formula & case & theory & remark & result \\
\hline
melt-quenched amorphous InGaZnO4 (quench rate 270 K/ps) & Zn atom (bonded to 5 O at 1.94 to 2.31 Å), defect-free, quenched sample 8 & r²SCAN & such values missed their lab check; a learned potential made the glass; the sign means little, as η is near 1 & ⁶⁷Zn quadrupole coupling constant (C_Q) -18.9 MHz; EFG asymmetry parameter η 0.94 \\
amorphous ternary oxide containing indium and zinc in a mole ratio of 1 to 3 & Zn atom (bonded to 4 O at 1.94 to 2.02 Å) (the 3rd highest in coupling of 3 such), defect-free, quenched sample 4 & LAK on r2SCAN geometries & such values missed their lab check; a learned potential made the glass & ⁶⁷Zn quadrupole coupling constant (C_Q) 14.3 MHz \\